Ho₂ErB₆ (holmium erbium boride) [P6/mmm, #191]
functional: r²SCAN+rVV10
remark: 4f moments left out
magnetic moment: 0.00 μB per atom

Mg₄CdIn₄Ga₂O₈(PO₄)₄ [C2/m, #12]
functional: r²SCAN+rVV10
density ρ: 5.07 g/cm^3
cohesive energy per atom: 5.16 eV per atom

WO₃ (tungsten oxide) [P6₃, #173]
functional: DFT (r2SCAN)
magnetic moment: 0.00 μB per atom

Hf-Ti-Ir-Pt compound HfTiIr₂Pt₄ [I4/mmm, #139]
functional: DFT (r2SCAN)
E_form: -0.93 eV per atom